DFT results

HSE run on non-crystalline In–Ga–Zn oxide with [In]:[Ga]:[Zn] = 1:3:2, interstitial H (charge 0; as H on metal; nearest metals Zn at 1.8 Å, Ga at 2.4 Å, Ga at 2.6 Å, Ga at 3.1 Å and Ga at 3.3 Å) (remark: not checked against measurements; a learned potential made the glass) finished: E(q) − ½[E(q−1) + E(q+1)], positive when this form is never stable, hydride only at -1 = 2.14 eV
HSE run on amorphous Ga-Zn mixed oxide with a molar Ga-to-Zn ratio of 2:1, O vacancy (charge +1; the missing O was bonded to 3 Ga; nearest metals Ga at 1.6 Å, Ga at 2.1 Å, Ga at 2.2 Å, Ga at 3.1 Å and Zn at 3.3 Å) (remark: not checked against measurements; a learned potential made the glass) finished: relative energy E_rel (zero at the mean of the two neighboring charge states, positive for a never-stable form) = 1.09 eV
HSE run on a-InGaZnO4, interstitial H (charge 0; as H on metal; nearest metals Zn at 1.7 Å, Ga at 2.2 Å, Zn at 2.8 Å, Ga at 2.8 Å and Ga at 3.0 Å) (remark: not checked against measurements; a learned potential made the glass) finished: E(q) − ½[E(q−1) + E(q+1)], positive when this form is never stable, hydride only at -1 = 2.10 eV
HSE run on amorphous Ga-Zn oxide (Ga:Zn = 1:2), O vacancy holding one H (charge 0; as H on metal; the missing O was bonded to 1 Ga and 3 Zn; nearest metals Zn at 1.7 Å, Zn at 2.0 Å, Zn at 2.1 Å, Ga at 2.2 Å and Zn at 3.3 Å) (remark: not checked against measurements; a learned potential made the glass) finished: relative energy E_rel (zero at the mean of the two neighboring charge states, positive for a never-stable form) = 0.90 eV
HSE run on non-crystalline In–Ga–Zn oxide with [In]:[Ga]:[Zn] = 4:1:1, interstitial H (charge 0; as H on metal; nearest metals Zn at 1.8 Å, Zn at 2.3 Å, Zn at 2.3 Å, Ga at 2.3 Å and Ga at 2.5 Å) (remark: not checked against measurements; a learned potential made the glass; the structure isn't a minimum in HSE06) finished: E(q) − ½[E(q−1) + E(q+1)], positive when this form is never stable, hydride only at -1 = 2.20 eV
HSE run on non-crystalline In–Ga–Zn oxide with [In]:[Ga]:[Zn] = 3:1:2, interstitial H (charge 0; as H on metal; nearest metals Zn at 1.7 Å, In at 1.9 Å, In at 2.8 Å, Zn at 2.9 Å and Zn at 3.0 Å) (remark: not checked against measurements; a learned potential made the glass; the structure isn't a minimum in HSE06) finished: E(q) − ½[E(q−1) + E(q+1)], positive when this form is never stable, hydride only at -1 = 2.40 eV
HSE run on non-crystalline In–Ga–Zn oxide with [In]:[Ga]:[Zn] = 10:1:1, O vacancy (charge +1; the missing O was bonded to 4 In; nearest metals In at 2.2 Å, In at 2.3 Å, In at 2.4 Å and In at 2.7 Å) (remark: not checked against measurements; a learned potential made the glass; it may ionize in a larger cell) finished: relative energy E_rel (zero at the mean of the two neighboring charge states, positive for a never-stable form) = 1.40 eV